At the r2SCAN meta-GGA level, Ti$_{2}$NaSbO$_{6}$ in #99 shows a formation energy of -2.6 eV/atom.
According to r2SCAN meta-GGA, NdNbO$_{4}$ (neodymium niobate) in #15 has an electron density of states mass of 1.7 m_e, an effective density of conduction states at 300 K of 5.5e+19 per cm³, a distance to the next conduction band of 0.10 eV, a hole mass of 2.2 m_e, a hole density of states mass of 2.9 m_e and an effective density of valence states at 300 K of 1.3e+20 per cm³.